Computed values

crystal & symmetry & system & functional & remark & surface formation energy [J/m2] \\
\hline
SnSiO$_4$ & Pmn2$_1$ & (100) surface, thickness t = 4.4 Å & PBE+D3(BJ) & doubtful: it includes the strain energy of another functional's geometry & 1.90 \\